- gas-phase ion-pair formation e⁻ + HfCl4(OMe2) → HfCl4⁻ + Me2O⁺ + e⁻: r²SCAN-D4//ωB97X-D3(BJ) (remark: not checked against measurements) thermochemical threshold energy at 0 K 9.05 eV
- gas-phase ion-pair formation e⁻ + Ga(EtCp)Me → GaMe⁺ + EtCp⁻ + e⁻: PBE0-D3(BJ)//ωB97X-D3(BJ) (remark: not checked against measurements) thermochemical threshold energy at 0 K 7.35 eV
- electron-impact dissociative attachment of MoH2Cl4 gas forming MoHCl4 and H⁻: PBE0-D3(BJ)//ωB97X-D3(BJ) (remark: not checked against measurements; the neutral has a lower form) thermochemical threshold energy at 0 K 0.82 eV
- gas-phase dissociative ionization e⁻ + FeCpH(CO) → FeCpH⁺ (rearranged) + CO + 2 e⁻: ωB97M-V//ωB97X-D3(BJ) (remark: not checked against measurements) thermochemical threshold energy at 0 K 8.33 eV
- the gas-phase dissociative electron attachment e⁻ + Re(OH)3 → Re(OH)2⁻ + OH: r²SCAN-D4//ωB97X-D3(BJ) (remark: not checked against measurements) thermochemical threshold energy at 0 K 3.59 eV
- dissociative ionization of gaseous La(OH) to La + OH⁺ + 2 e⁻ by electron impact: r²SCAN-D4//ωB97X-D3(BJ) (remark: not checked against measurements; an atom's spin-orbit lowering may be too small) thermochemical threshold energy at 0 K 18.19 eV
- NH2⁻ formation from S(NH2)2 by gas-phase DEA with loss of neutral H2NS: B2GP-PLYP-D3(BJ)//ωB97X-D3(BJ) (remark: not checked against measurements) thermochemical threshold energy at 0 K 1.78 eV
- gas-phase ion-pair formation e⁻ + AlCpH2 → AlH2⁺ + Cp⁻ + e⁻: CCSD(T)//ωB97X-D3(BJ) (remark: not checked against measurements) thermochemical threshold energy at 0 K 8.70 eV
- the gas-phase ion-pair formation e⁻ + TiF(OH)3 → Ti(OH)3⁺ + F⁻ + e⁻: ωB97M-V//ωB97X-D3(BJ) (remark: not checked against measurements) thermochemical threshold energy at 0 K 9.78 eV
- gas-phase dissociative ionization e⁻ + GaH3(NHMe2) → GaH3⁺ (as loosely held pieces) + HNMe2 + 2 e⁻: ωB97M-V//ωB97X-D3(BJ) (remark: not checked against measurements) thermochemical threshold energy at 0 K 11.27 eV
- gas-phase MoO2Cl⁺ production via e⁻ + MoO2Cl(OH) → MoO2Cl⁺ + OH + 2e⁻: CCSD(T)//ωB97X-D3(BJ) (remark: not checked against measurements; some of this molecule's thresholds have a large triples correction) thermochemical threshold energy at 0 K 13.88 eV
- gas-phase electron-impact dissociative ionization e + CClI → CCl⁺ + I + 2e: PBE0-D3(BJ)//ωB97X-D3(BJ) thermochemical threshold energy at 0 K 11.08 eV